LaNiBi(110) in F-43m, 11.7 Å thin film by DFT (PBEsol) => ionization potential 3.44 eV
KCdSbCl6(11-20) in P312, 3.4 Å thin film by DFT (r2SCAN) => ionization potential 6.93 eV
LaNiO6I(11-20) in P312, 10.4 Å thin film by DFT (PBEsol) => ionization potential 5.74 eV
LiTaO2(11-20) in P6_3/mmc, 7.2 Å thin film by DFT-LDA => ionization potential 3.12 eV
Sb2SSeTe in Cm, sheet, 1 layer by SCAN+rVV10 (remark: doubtful) => ionization potential 5.59 eV
LiCl(100) in P4_2/mnm, 13.1 Å thin film by r2SCAN+D4 => ionization potential 7.87 eV
CdZn4Se4Te(010) in Imm2, 6.2 Å thin film by EV93 => ionization potential 4.66 eV
Rb2PdF3Br in Amm2, (110) surface, 7.2 Å film by vdW-DF-C09 (remark: doubtful: the cells may differ in a second way, such as a distortion that only some of them made, so their differences needn't come from the stated change) => ionization potential 4.84 eV
Ruddlesden-Popper Ba2SnO4(100), 6.2 Å thin film by MS1 => ionization potential 3.85 eV
InAl2P3(010) in Cc, 5.9 Å thin film by HISS => ionization potential 6.13 eV
AlSb(100) in P4_2/mnm, 7.5 Å thin film by DFT (r2SCAN) => ionization potential 4.85 eV [expt.: AlSb (F-43m): ionisation energy = 5.2 eV]
ZnWO4, (001) film, about 8 Å thick ({101} on the underlying tetragonal axes) by GAM => ionization potential 6.98 eV
AlBNP(11-20) in P3m1, 9.5 Å thin film by TPSS => ionization potential 5.01 eV
Rb2PdSSe in Cmc21, (100) surface, 7.4 Å film by hybrid DFT (HSE06) => ionization potential 3.05 eV
Tl2ZrBr6, (001) film, film thickness ~12 Å, plane indexed on the ordered lattice by DFT (PBEsol) => ionization potential 6.48 eV
GaTe in R-3m, sheet, number of layers: 1 by HSE06+D3 => ionization potential 5.68 eV [expt.: GaTe (C2/m): ionisation energy = 4.95 eV]